With DFT-PBEsol, we obtain for Al10Co8Li5Na (P4mm) a heat of formation of -0.4 eV per atom.
Calculations on In2Ni4O12RhRu (R3) with r2SCANh yield a volume per atom of 10 A^3/atom.
With DFT-r2SCAN, we obtain for K6Hf12N17 (P2/m) a heat of formation of -1.5 eV per atom.
Calculations on ZnV3O8 (Ima2) with r2SCAN+U yield a G of 44 GPa and a tensile modulus of 118 GPa.
Calculations on Sc11ThN12 (C2/m) with DFT-r2SCAN yield a G of 146 GPa and a tensile modulus of 354 GPa.
With r2SCAN+rVV10, we obtain for Al3Ge20Na4 (Pm-3n) a ρ of 4.45 g/cm³, a decomposition energy ΔEd (compound minus competing phases) of 20 meV per atom, a cohesion energy of 3.67 eV per atom and a density of states at the Fermi level of 0.19 per eV per atom.
With r2SCAN+U, we obtain for AlMn2O8Sc3 (P4_332) a G of 71 GPa and a tensile modulus of 187 GPa.
With DFT-r2SCAN, we obtain for FLa6NNd2O10 (P2/m) a ρ of 6.65 g/cm³ and a decomposition energy ΔEd (compound minus competing phases) of 37 meV per atom.
Calculations on MoO3 (R3c) with DFT-r2SCAN yield a bulk modulus B0 of 34 GPa.
With DFT-r2SCAN, we obtain for AlMnSi (I4mm) a heat of formation of -0.3 eV per atom.
Calculations on the (31-1) surface of SrNd2Ga2O7 (P1) with DFT-r2SCAN yield an E_surf of 1.4 J/m^2.
With BEEF-vdW, on RPBE's structures, we obtain for a (001)-oriented Ag3Au5Pt4 surface (Cm) an adsorption energy ΔE_ads of OH calculated with the BEEF-vdW functional of 0.92 eV, an adsorption energy ΔE_ads of OOH calculated with the BEEF-vdW functional of 4.05 eV and a BEEF-vdW adsorption energy of OH relative to that of OOH of -3.13 eV.
With DFT-r2SCAN, we obtain for a (201)-oriented LiOs5Ta4 surface (C2/m) a work function Φ of 4.5 eV.
With DFT-r2SCAN, we obtain for Ag2Fe16Ga5Te4 (P4/mmm) a ρ of 7.64 g/cm³, a decomposition energy ΔEd (compound minus competing phases) of 211 meV per atom, a cohesion energy of 3.79 eV per atom and a density of states at the Fermi level of 0.46 per eV per atom.
Calculations on γ-brass Cu9Ga4 with DFT-r2SCAN yield a theoretical Eg of 0.0 eV.
With DFT-r2SCAN, we obtain for Ge2Pt5Rh (Cm) a magnetic moment of 0.0 Bohr magnetons per atom.